Task: estimate the DFT-r2SCAN result for monoclinic molybdenum diarsenide (space group C2/m, #12).
Answer: minimum distance from Mo to its nearest neighbors 2.579 Å and distance from molybdenum to the furthest atom in its first coordination sphere 3.327 Å

Task: estimate the DFT-r2SCAN result for monoclinic MoInO4F (space group C2/m, #12).
Answer: minimum distance from Mo to its nearest neighbors 1.760 Å and distance from molybdenum to the furthest atom in its first coordination sphere 1.766 Å